First-principles data

rev-vdW-DF2 run on reaction Ir(EtCp)(cod)* → Ir(cod)* + (EtCp)* on Ir(111) precovered with 1.2 (EtCp) per nm², 1.61 nm² cell, cod: 1,5-cyclooctadiene (remark: this method missed its lab check on clean surfaces' barriers; the barrier may be too high, as the path starts above the reactants' lowest state; the saddle is mainly another motion than the bond's breaking; it binds differently on the clean surface; the clean surface's value is doubtful) finished: change in transition-state energy from the clean surface, with both energies relative to the gas = 0.40 eV
RPBE//rev-vdW-DF2 run on SiHCl3(a) → SiCl3(a) + H(a) on Si-terminated C54-TiSi2(111) with 8.8 atoms/nm² of predeposited Si, 1.36 nm² cell (remark: the clean surface's value is doubtful; it binds differently on the clean surface) finished: change in transition-state energy from the clean surface, with both energies relative to the gas = 0.96 eV
r2SCAN+rVV10//rev-vdW-DF2 run on HI* → H* + I* on Si-terminated tetragonal MoSi2(112) with 14.5 preadsorbed O atoms per nm², 1.24 nm² cell (remark: the same calculation in rev-vdW-DF2 missed its lab check on clean surfaces' barriers; the layer has a lower arrangement that the search missed; the surface itself rearranges; may include a further rebuilding of the surface; the clean surface's value is doubtful) finished: change in transition-state energy from the clean surface, with both energies relative to the gas = -0.31 eV
rev-vdW-DF2 run on the reaction Ru(dmbd)(CO)3* → Ru(CO)3* + dmbd* on Ru(0001) precovered with 0.6 dmbd per nm², 1.59 nm² cell, dmbd: 2,3-dimethylbutadiene (remark: this method missed its lab check on clean surfaces' barriers; the clean surface's value is doubtful; DFT didn't follow the whole path) finished: change in transition-state energy from the clean surface, with both energies relative to the gas = 0.13 eV
RPBE//rev-vdW-DF2 run on HF(ads) → F(ads) + H(ads) on Mo(110) with 7.1 F atoms per nm² preadsorbed, 1.12 nm² cell finished: change in transition-state energy from the clean surface, with both energies relative to the gas = 0.59 eV
r2SCAN+rVV10//rev-vdW-DF2 run on reaction Rh(C2H4)2(Cp)* + O* → Rh(cyclo[CCHCHCHCH])(C2H4)2* + OH* on Rh(111) precovered with 5.1 O per nm², 1.57 nm² cell (remark: the same calculation in rev-vdW-DF2 missed its lab check on clean surfaces' barriers; the slab's lower magnetic state isn't used; the clean surface's cell may differ in width) finished: change in transition-state energy from the clean surface, with both energies relative to the gas = 0.59 eV
r2SCAN+rVV10//rev-vdW-DF2 run on the reaction Co(CO)(NO)* → Co(NO)* + CO* on Co/Si-terminated CoSi(100) precovered with 15.4 Si per nm², 1.17 nm² cell (remark: the same calculation in rev-vdW-DF2 missed its lab check on clean surfaces' barriers; the clean surface was searched harder than the layer; the slab's lower magnetic state isn't used) finished: change in transition-state energy from the clean surface, with both energies relative to the gas = 1.03 eV
RPBE//rev-vdW-DF2 run on reaction AlH3(N(CH3)3)* → AlH3* + N(CH3)3* on Al/Ni-terminated NiAl(110) precovered with 22.4 Ni per nm², 0.94 nm² cell (remark: the barrier may be far too high, as the path may not begin at the reactant's lowest pose; only an estimate, as no saddle converged; the clean surface's value is doubtful) finished: change in transition-state energy from the clean surface, with both energies relative to the gas = -0.70 eV